1. Ag₂GaAl₄ [R-3m], (11-20) slab, slab thickness = 7.5 Å: PBEsol surface energy 0.97 J m⁻²
2. Fr₄OCl₂ [I4/mmm], (100) slab, slab thickness = 11.6 Å: PET-MAD-S 1.6 (machine-learned potential) surface energy 0.05 J m⁻²
3. Y₄CN [Imma], (110) slab, slab thickness = 7.5 Å: MACE-MPA-0 (machine-learned potential) surface energy 0.90 J m⁻²
4. ScPdAuZn [F-43m], (110) surface, 11.3 Å film: PBEsol surface energy 1.31 J m⁻²
5. Ti₂TaGe₆ [C222], (001) slab, slab thickness = 13.5 Å: HISS (remark: doubtful: it includes the strain energy of another functional's geometry) surface energy 1.91 J m⁻²
6. C40 TiSi₂, (11-20) slab, slab thickness = 6.2 Å: PBEsol surface energy 2.06 J m⁻²
7. Sc₃IrO [R-3c], (10-10) slab, slab thickness = 7.0 Å: SG4 (remark: doubtful: it includes the strain energy of another functional's geometry) surface energy 1.49 J m⁻²
8. Sc3SiSe2 [Immm], (010) surface, 10.8 Å film: PBEsol surface energy 0.69 J m⁻²
9. ZnAlAsS [R3m], (11-20) surface, 3.9 Å film: r2SCAN surface energy 0.54 J m⁻²
10. BaSrMgAs₂ [Cmc2₁], (010) slab, slab thickness = 17.3 Å: r2SCAN+SOC (remark: doubtful: it includes the strain energy of another functional's geometry) surface energy 0.71 J m⁻²
11. K₃OBr [P4/mbm], (100) slab, slab thickness = 14.5 Å: SevenNet-0 (machine-learned potential) surface energy 0.19 J m⁻²
12. PtZn₃ [Pmmn], (100) slab, slab thickness = 8.7 Å: r2SCAN+SOC (remark: doubtful: it includes the strain energy of another functional's geometry) surface energy 1.11 J m⁻²
13. CsAuTe₂Se [C2/c], (100) slab, slab thickness = 9.7 Å: HSE06 surface energy 0.26 J m⁻²
14. AgAl [Pmmn], (001) slab, slab thickness = 9.4 Å: TM (remark: doubtful: it includes the strain energy of another functional's geometry) surface energy 1.77 J m⁻²
15. Ca₂MgAg₃ [P-3m1], (10-10) slab, slab thickness = 13.0 Å: PBEsol surface energy 0.81 J m⁻²
16. Hf₄C₃N [P4/mmm], (110) slab, slab thickness = 6.9 Å: HSE06 (remark: doubtful: it includes the strain energy of another functional's geometry) surface energy 1.81 J m⁻²